Computed values

Calculations on Ga2Mg3As4 (space group P-3m1, trigonal) with r2SCAN+rVV10 yield a volume of 22 Å³/atom.

With r2SCAN, we obtain for BeZr (space group Pm-3m, cubic) a volume of 16 Å³/atom.

Calculations on ZnLiRbS2 (space group I-4m2, tetragonal) with Boltzmann equation in r2SCAN yield a mean lattice thermal conductivity in r2SCAN at 300 K of 2.86 W/(m K).

With r2SCAN, we obtain for 2H-tantalum diselenide a density of 8.01 g/cm³ and a states at Fermi level of 0.43 per eV per atom. Experimentally, TaSe2 (P63/mmc) has a density of 8.669 g/cm³ (2H).

Calculations on Al2Mn3Th (space group Cmmm, orthorhombic) with r2SCAN yield a spin polarisation of the current of -11 %, a lowest plasma frequency of any direction of 3.29 eV, a highest plasma frequency of any direction of 3.88 eV, a resistivity times mean free path of 14.3 10⁻¹⁶ Ω m², a resistivity times mean free path, along the best axis of 13.2 10⁻¹⁶ Ω m² and a resistivity times mean free path, along the worst axis of 16.1 10⁻¹⁶ Ω m².

Calculations on NbOCl3·H2O (space group P2_1/c, monoclinic) (window: 700 1400) with r2SCAN yield a strongest Raman line between 700 and 1400 cm⁻¹ of 722 cm⁻¹, a scattering efficiency of the strongest Raman line between 700 and 1400 cm⁻¹ of 1582.1 10⁻⁹ per cm and steradian, a scattering efficiency of all the Raman lines between 700 and 1400 cm⁻¹, longitudinal ones aside of 1584.1 10⁻⁹ per cm and steradian, a share of the strongest Raman line between 700 and 1400 cm⁻¹ in the spectrum's area of 53 % and a highest vibration at Γ, without the longitudinal shift of 3632 cm⁻¹.

Calculations on In3Ta3O12B2 (space group P-62m, hexagonal) with HSE06 yield a calculated band gap of 2.2 eV.

Calculations on Sb2As2Se5I2 (space group C2, monoclinic) with r2SCAN+rVV10 yield an energy of formation of -0.2 eV/atom.

With r2SCAN, we obtain for ZnV2O6 (space group P-1) a density of 4.36 g/cm³, an energy above competing phases of 9 meV/atom and a cohesive energy of 5.42 eV/atom. Experimentally, ZnV2O6 (C2) has a density of 4350 kg/m³.

Calculations on sodium tetrafluoroaluminate (space group P2_1/c, monoclinic) with r2SCAN yield a static permittivity of 6.

Calculations on MgTl2Se2 (space group P-4m2, tetragonal) with r2SCAN yield an electronic permittivity by r2SCAN of 8.45.

Calculations on NaBa7Pt (space group I4mm) with r2SCAN yield an energy of formation of -0.2 eV/atom.